At the r2SCAN+rVV10//rev-vdW-DF2 level, NiCp(NO) adsorbed on Al-terminated NiAl(100) (remark: the same calculation in rev-vdW-DF2 missed its lab check on binding energies; an adsorbate's ring lies on the surface, and has nearly left its metal) shows a ΔG_ads (harmonic approximation, 200 °C, 10 Pa) of -2.89 eV, a ΔG_ads (harmonic approximation, 300 °C, 10 Pa) of -2.60 eV and a ΔG_ads (harmonic approximation, 400 °C, 10 Pa) of -2.31 eV.
At the rev-vdW-DF2 level, AlF on aluminum-terminated D0₂₃-structured ZrAl₃(110) (remark: this method missed its lab check on binding energies) shows a ΔG_ads (harmonic approximation, 200 °C, 10 Pa) of -0.51 eV, a ΔG_ads (harmonic approximation, 300 °C, 10 Pa) of -0.28 eV and a ΔG_ads (harmonic approximation, 400 °C, 10 Pa) of -0.06 eV.
According to rev-vdW-DF2, adsorbed SiBrI₃ on the Mo–Si-terminated t-MoSi₂(110) surface (t = tetragonal) (remark: this method missed its lab check on binding energies) has a ΔG_ads (harmonic approximation, 200 °C, 10 Pa) of -1.81 eV, a ΔG_ads (harmonic approximation, 300 °C, 10 Pa) of -1.53 eV and a ΔG_ads (harmonic approximation, 400 °C, 10 Pa) of -1.26 eV.